Simulation summary

We ran PBEsol+DMFT on CaFe2Si2 (I4/mmm, no. 139) (+2% uniaxial strain along [100], other dimensions held) and found that its calculated VBM–CBM gap is 0.00 eV.
We ran rVV10 on InS6Sb2Sc (R3m, no. 160) and found that its cell volume per atom is 23.8 Å³/atom.
When CGaTi3 (Cmcm, no. 63) (-0.8% uniaxial strain along [001]) is calculated with r2SCAN+SOC, the cell volume per atom is 14.0 Å³/atom.
We ran DFT (LDA) on SiTi5 (Cmmm, no. 65) (remark: doubtful: it includes the strain energy of another functional's geometry) and found that its enthalpy of formation is -0.29 eV atom⁻¹.
We ran AM05 on AuCu2 (Immm, no. 71) (on the lattice of Pd2Au) and found that its electronic density of states near the Fermi level (within about 0.2 eV) is 0.317 states/eV per atom and its Fermi velocity averaged over the Fermi surface is 9.389 10⁵ m/s.
When BaAg2SiSe4 (I-42m) (+1.5% biaxial strain in the (001) plane, other dimensions held) is calculated with PET-OMAD-S (machine-learned potential), the strain energy E_s is 4.346 meV atom⁻¹ and the average in-plane stress (tensile positive) is 1.771 GPa.
When KLi2SbS4 (I-42m) (+1.5% shear strain between [110] and [001]) is calculated with DFT-r2SCAN (remark: without LO-TO splitting), the ω_max(Γ) is 384 cm⁻¹.
When CoGeTi (P63/mmc, no. 194) is calculated with DFT-HSE06 (remark: doubtful: a missing or small moment may come from starting with too little spin, or none), the cell volume per atom is 13.0 Å³/atom.
We ran MS2 on Rb2NaRhI4Br2 (C2/m) (at 2 GPa) and found that its calculated VBM–CBM gap is 1.56 eV.
When yttrium dialuminide (YAl2) (P6/mmm, no. 191) is calculated with DFT-HSE06, the electronic density of states near the Fermi level (within about 0.2 eV) is 0.327 states/eV per atom and the Fermi velocity averaged over the Fermi surface is 7.018 10⁵ m/s.
We ran DFT-r2SCAN on Sr2ScSbO6 (Fm-3m) and found that its mass density is 5.545 g/cm3, its mean nearest-neighbour distance is 2.154 Å, its a-axis lattice constant is 8.065 Å and its mean bond length at the Sr site for 12-fold coordination is 2.852 Å. As measured, Sr2ScSbO6 (tetragonal) has a density of 5.49 g/cm³.
When Ga2STe (R3m, no. 160) is calculated with DFT-HSE06, the wavenumber of the lowest-lying optical phonon at the Brillouin zone centre (negative if imaginary) is 71.38 cm⁻¹.